Computed values

GeIr2O7 (Pnma, No. 62) by r2SCAN+rVV10 → ΔHf -1.02 eV per atom
MoMn3AlAs4 (P21/m, No. 11) by r2SCAN+rVV10 → ΔHf -0.31 eV per atom
Ti2Ni2In (P4/mbm, No. 127) by r²SCAN → ΔHf -0.44 eV per atom
Zn3WO5 (P3, No. 143) by r²SCAN → ΔHf -1.70 eV per atom
WRe3C2 (P63/mmc, No. 194) by r²SCAN → ΔHf -0.06 eV per atom
CeMnFeB6 (Imm2, No. 44) by r²SCAN → ΔHf -0.54 eV per atom
LaYMgO4 (P21/c, No. 14) by r²SCAN → ΔHf -3.44 eV per atom
ZrRu2O5 (P21/c) by r²SCAN → ΔHf -1.96 eV per atom
TiCu4As2P2 (P3m1, No. 156) by r2SCAN+rVV10 → ΔHf -0.31 eV per atom
NiBO2 (I-42d, No. 122) by r2SCAN+U → ΔHf -1.58 eV per atom
RbK2LiGe2Si2 (Pmmn, No. 59) by r²SCAN → ΔHf -0.23 eV per atom
Sn3S5 (Cc, No. 9) by r2SCAN+rVV10 → ΔHf -0.37 eV per atom
Cu2NiWO5 (P-1) by r2SCAN+U → ΔHf -1.43 eV per atom
Y9C (P21/m) by r²SCAN → ΔHf -0.11 eV per atom
Hf4S5 (Amm2, No. 38), no spin by r2SCAN+rVV10 → ΔHf -1.76 eV per atom
LaCu3O6 (P21/m, No. 11) by r²SCAN → ΔHf -1.40 eV per atom
BaLaSn2N3 (C2/m) by r²SCAN → ΔHf -0.66 eV per atom
Co2Rh (Pnma, No. 62) by PBEsol → ΔHf 0.06 eV per atom
K11Co13O24 (P1) by r2SCAN+U → ΔHf -1.37 eV per atom
Mn2ZnSn (Cmcm, No. 63) by r2SCAN+rVV10 → ΔHf -0.04 eV per atom
Ta5CN4 (P-6m2) by r²SCAN → ΔHf -1.14 eV per atom
Th2Rh2Ga (Immm, No. 71) by r²SCAN → ΔHf -0.89 eV per atom
V2MoO7 (Cm, No. 8) by r2SCAN+U+rVV10 → ΔHf -2.14 eV per atom
Cu2ScAlO4 (Pbcn) by r²SCAN → ΔHf -2.40 eV per atom